1. hexagonal FeInO3 (P63/mmc): PBE with spin-orbit coupling, self-consistent self-consistent PBE magnetocrystalline anisotropy constant K 4.29 MJ/m³, MAE per magnetic atom (PBE, self-consistent) 1.583 meV